DFT results

Compound  Case  Method  Remark  Energy relative to the bulk rutile (P42/mnm) phase without strain [meV per cation]  Energy of the equally strained crystal that it was cut from relative to the bulk rutile (P42/mnm) phase without strain [meV per cation]
isolated TiO2(001) slab of 6 cation layers cleaved from bulk anatase (I41/amd)  under +2% biaxial strain, clean surfaces  HSE06 on r2SCAN+rVV10 geometries  not checked against measurements; these methods wrongly put other TiO2 phases below rutile  293.7  -53.1